Janus SnSSe (#156), ε_biax = +3% in the (0001) plane by SevenNet-l3i5+D3(BJ) (machine-learned potential) => softest optical mode frequency at q = 0 (negative if unstable) 114.6 1/cm
YScAlN3 (#156) by SevenNet-l3i5 (machine-learned potential) => softest optical mode frequency at q = 0 (negative if unstable) 139.6 1/cm